First-principles data

At the HSE06 level, TaNb2Mo5 [I4/mmm] shows a V/N of 16.2 Å3/atom.

At the Stillinger-Weber (force field) level, Cd7S3SeTe3 [R3m] shows a V/N of 28.9 Å3/atom.